Computed values

r2SCAN+rVV10 run on BiRu2O6 in P-31m finished: bulk modulus B0 = 150 GPa
r²SCAN run on LuCuSe2 in Pnma, orthorhombic, (011)-oriented surface finished: E_surf = 0.5 J/m²
r²SCAN run on Cu11S9 in R3m finished: density ρ = 5.03 g/cm³, ΔE vs. competing phases = 32 meV atom⁻¹, cohesive energy (E_coh) = 3.71 eV atom⁻¹, DOS at the Fermi level = 0.36 per eV per atom
r²SCAN run on In4Nb7Mo5O24 in Amm2, orthorhombic (remark: the magnetic order is undecided) finished: magnetic moment = 0.0 Bohr magnetons per atom